First-principles data

Q: What does PBEsol on HSE06 geometries give for the Sn_Ga-Li_Ga associate in gallium mononitride (charge 0, spin 1/2, about C1 symmetry, nucleus: Ga with 4 N at 1.92 to 1.95 Å, 1.94 Å from the atom with the most spin)?
A: The e²qQ/h for ⁶⁹Ga is 11.2 MHz and the N↑ − N↓ in the atom's Voronoi cell is -0.001 electrons.

Q: What does DD-PBE0 on HSE06 geometries give for the point defect Fe_Ga in beta-gallium sesquioxide (C2/m) (charge -1, spin 2, on the Ga site with 6 O at a mean 2.00 Å, about Cs symmetry, nucleus: Ga with 6 O at 1.95 to 2.10 Å, 3.11 Å from the atom with the most spin, mean of 2 alike)?
A: The e²qQ/h for ⁶⁹Ga is 13.5 MHz and the N↑ − N↓ in the atom's Voronoi cell is 0.001 electrons.